DFT results

LDA run on SnGeSe4 (space group P-42c) (remark: doubtful: it relaxed to a cell whose proportions differ from the given one's by over 8%) finished: median photon energy of the optical transitions = 3.472 eV
PBEsol run on Ca3PSb (space group Pmmn), keeping the Sr3PSb lattice finished: median photon energy of the optical transitions = 2.766 eV
PBEsol run on KNbO3 (space group Pm-3m) finished: median photon energy of the optical transitions = 5.069 eV
r2SCAN run on Rb2AgYF6 (space group Fm-3m) finished: median photon energy of the optical transitions = 14.18 eV
r2SCAN+D3(BJ) run on BPH5Br (space group Cmc2_1) finished: median photon energy of the optical transitions = 9.127 eV
r2SCAN+D4 run on SeO2 (space group Pmc21), -1.5% biaxial strain in the (100) plane finished: median photon energy of the optical transitions = 7.505 eV
rev-vdW-DF2 run on SbTeBr (space group P3m1) finished: median photon energy of the optical transitions = 2.894 eV
r2SCAN run on Ag3P11 (space group Cm), ε_biax = -2% in the (100) plane finished: median photon energy of the optical transitions = 4.167 eV, energy difference ΔE with respect to the unstrained lattice = 6.425 meV/atom, mean in-plane normal stress in the tension-positive convention = -2.515 GPa
WC run on cinnabar cadmium(II) telluride, strained +3.6% in shear between [11-20] and [0001] finished: median photon energy of the optical transitions = 3.167 eV
r2SCAN run on YbFCl (space group P4/nmm) finished: median photon energy of the optical transitions = 11.39 eV
r2SCAN run on Al2B6N5P3 (space group P3m1), -2% uniaxial deformation along [1-100] finished: median photon energy of the optical transitions = 7.732 eV, energy difference ΔE with respect to the unstrained lattice = 4.730 meV/atom, stress along the uniaxial loading direction (positive for tension) = -8.172 GPa
SG4 run on antiperovskite Sr3GeO (space group Pnma) finished: median photon energy of the optical transitions = 1.842 eV
PBEsol run on HfTi2SiO8 (space group Pmmn), keeping the HfSn2SiO8 lattice finished: median photon energy of the optical transitions = 5.791 eV
BEEF-vdW run on LaMoN3 (space group Ama2), keeping the YMoN3 lattice finished: median photon energy of the optical transitions = 4.724 eV
r2SCAN+D3(BJ) run on Sb2STe2 (space group P2/m) finished: median photon energy of the optical transitions = 1.845 eV
r2SCAN run on BeCu2GeS4 (space group Aem2) finished: median photon energy of the optical transitions = 5.299 eV, E − E(I-4 ordering) = 14.58 meV/atom